Calculated properties

the Al-terminated θ-CuAl2(110) / Si-terminated fluorite NiSi2(111) junction (listed from the bottom up, matched at 4:7 surface cells, strained by up to 2.5%, each crystal's close-packed rows turned from the last one's by 9°) was studied in GGA-PBEsol (remark: the same calculation in r2SCAN missed its lab check; an idealized interface; a lower structure may exist), where its Wad (NiSi2 on CuAl2) equals 1.83 J/m2.
Within r²SCAN, the coincidence interface of Cu(111) with Al-terminated wurtzite AlN(0001) (matched at 13:9 surface cells, rotated by 13.9°, AlN strained by -2.2% and -2.2%) (remark: this method missed its lab check; an idealized interface; depends a little on the partner's thickness) is found to have a work of adhesion, Wad of 3.15 J/m2.
Within RPBE, the fcc Ir(111) / 1 atomic plane of bcc Ta(110) / fcc Ir(111) junction (listed from the bottom up, matched at 6:5:6 surface cells, strained by up to 0.9%, each crystal's close-packed rows turned from the last one's by 19° then 19°, the two leads aligned) (remark: the same calculation in r2SCAN missed its lab check; an idealized interface) is found to have a work of adhesion between the Ta and the upper Ir of 5.14 J/m2.
the hcp Ru(0001) / Al-terminated θ-CuAl2(110) junction (listed from the bottom up, matched at 13:4 surface cells, strained by up to 0.8%, each crystal's close-packed rows turned from the last one's by 14°) was studied in r²SCAN (remark: this method missed its lab check; an idealized interface), where its work of adhesion between the lower Ru and the upper CuAl2 equals 3.12 J/m2.
Within r²SCAN, the B20 CoSi(001) / 7 atomic planes of N-terminated rock-salt TiN(111) / B20 CoSi(001) junction (listed from the bottom up, matched at 5:12:5 surface cells, strained by up to 2.4%, each crystal's close-packed rows turned from the last one's by 7° then 7°) (remark: this method missed its lab check; an idealized interface) is found to have a work of adhesion between the TiN and the upper CoSi of 1.66 J/m2.
Within GGA-PBEsol, the fcc Rh(111)/TaN(001)/fcc Rh(111) junction with 4 atomic layers of rock-salt TaN (listed from the bottom up, matched at 15:10:15 surface cells, strained by up to 2.2%, each crystal's close-packed rows turned from the last one's by 4° then 4°, the two leads twinned) (remark: the same calculation in r2SCAN missed its lab check; an idealized interface) is found to have an interface work of adhesion, TaN/top Rh of 4.17 J/m2.
Within r²SCAN, the bcc Mo(001) / Al-terminated CsCl-type NiAl(001) junction (listed from the bottom up, matched at 4:5 surface cells, strained by up to 0.8%, each crystal's close-packed rows turned from the last one's by 27°) (remark: this method missed its lab check; an idealized interface; it has moments that may be an artifact) is found to have a work of adhesion between the lower Mo and the upper NiAl of 3.60 J/m2.
Within r²SCAN, the Si-terminated fluorite CoSi2(111) / 4 atomic planes of bcc W(110) / Si-terminated fluorite CoSi2(111) junction (listed from the bottom up, matched at 8:15:8 surface cells, strained by up to 3.4%, each crystal's close-packed rows turned from the last one's by 5° then 5°, the two leads aligned) (remark: this method missed its lab check; an idealized interface) is found to have an adhesion work at the W/top CoSi2 interface of 3.66 J/m2.